r2SCAN+rVV10 gives reconstructed hydroxylated tetragonal SrTiO3(001) with SrO termination, μ2-OH bridging two Sr plus lattice OH, after substitution of 3.3 OH/nm² by Br (in-plane supercell area: 1.21 nm2) a change in the vacuum level from the unmodified surface, with potentials aligned deep in the slab of 2.88 eV. r2SCAN+rVV10 predicts that 4H-SiC(0001), with one H on each top Si atom, after replacing 9.2 H per nm² by Br (0.98 nm² cell) (remark: a rebuilt layer, which a real surface needn't reach; on the hexagonally stacked one of this polytype's two terraces; this method missed its lab check on level shifts) has a change in the vacuum level from the unmodified surface, with potentials aligned deep in the slab of 0.31 eV. RPBE//r2SCAN+rVV10 predicts that Ge(100)-p(2×2) + 1.6 S/nm², adsorbed on the bare buckled-dimer surface (in-plane supercell area: 1.28 nm2) (remark: a rebuilt layer, which a real surface needn't reach; r2SCAN+rVV10 missed its lab check on level shifts) has a change in the vacuum level from the unmodified surface, with potentials aligned deep in the slab of 0.10 eV. RPBE//r2SCAN+rVV10 gives OH-covered Si(111), one OH per surface Si, after OH→F exchange of 0.9 groups per nm² (in-plane supercell area: 1.15 nm2) (remark: r2SCAN+rVV10 missed its lab check on level shifts) a change in the vacuum level from the unmodified surface, with potentials aligned deep in the slab of 0.20 eV.